DFT results

Q: What does PBEsol give for NaZnP (P6̄m2)?
A: The CBM effective mass is 0.40 mₑ.

Task: estimate the HSE06 result for Y₄Hf₃Zr₃O₁₈ (Cm) (at p = 5 GPa) (remark: doubtful).
Answer: CBM effective mass 0.88 mₑ